Calculated properties

SrBa2SeO6 [Fm-3m]; DFT (PBEsol); m_e* 0.49 mₑ
ZnBa2N2 [I4/mmm], -3% isotropic strain within the (100) plane; r2SCAN meta-GGA; m_e* 0.56 mₑ
ZnCaO2 [I4_1/amd]; PBE+D3(BJ); m_e* 0.34 mₑ
orthorhombic SiS2, -2.25% axial strain in the [010] direction; PBE+D3(BJ); m_e* 0.90 mₑ
ilmenite-type TiMgO3; DFT (PBEsol) (remark: doubtful); m_e* 3.27 mₑ
Zn3Cd2Mg2Se7 [R3m]; RPBE; m_e* 0.12 mₑ
In2ScYN4 [Pmm2], +1.6% axial strain in the [100] direction; DFT (PBE); m_e* 0.19 mₑ
LaScO3 [R-3c]; r2SCAN meta-GGA; m_e* 1.20 mₑ
AlGaSc2O6 [P-6m2]; DFT (PBEsol); m_e* 0.54 mₑ
ZrHfSr2O6 [I4/m], -0.8% isotropic strain within the (001) plane; r2SCAN meta-GGA; m_e* 0.68 mₑ
ZnMgO2 [R3m], 8 GPa; r2SCAN meta-GGA; m_e* 0.30 mₑ
Al3B5N8 [Amm2], 6 GPa; r2SCAN+D3(BJ) (remark: doubtful); m_e* 0.82 mₑ